First-principles data

Crystal & Space group & Case & Method & Remark & Result \\
\hline
L21 Ni$_2$ZnGe & - & cell and coordinates from the r²SCAN meta-GGA & LAK & - & ballistic conductance per unit area across the (001) plane 1.05 ×10¹⁵ S/m²; ballistic conductance per unit area across the (110) plane 1.04 ×10¹⁵ S/m²; ballistic conductance per unit area across the (111) plane 1.05 ×10¹⁵ S/m² \\
L12 HfRh$_3$ & - & - & LAK & not checked against measurements & ballistic conductance per unit area across the (001) plane 0.971 ×10¹⁵ S/m²; ballistic conductance per unit area across the (110) plane 0.989 ×10¹⁵ S/m²; ballistic conductance per unit area across the (111) plane 1.02 ×10¹⁵ S/m²; average Sharvin conductance per unit area over all plane orientations 0.998 ×10¹⁵ S/m² \\
TiCu2P & I41/amd & r2SCAN structure & r²SCAN & - & ballistic conductance per unit area across the (001) plane 0.347 ×10¹⁵ S/m²; ballistic conductance per unit area across the (100) plane 0.458 ×10¹⁵ S/m²; ballistic conductance per unit area across the (110) plane 0.489 ×10¹⁵ S/m²; ballistic conductance per unit area across the (101) plane 0.457 ×10¹⁵ S/m²; ballistic conductance per unit area across the (111) plane 0.488 ×10¹⁵ S/m² \\
trinickel silicide (Ni$_3$Si) & Pm-3m, No. 221 & cell and coordinates from the r²SCAN meta-GGA & HSE & - & ballistic conductance per unit area across the (001) plane 0.221 ×10¹⁵ S/m²; ballistic conductance per unit area across the (110) plane 0.233 ×10¹⁵ S/m²; ballistic conductance per unit area across the (111) plane 0.233 ×10¹⁵ S/m² \\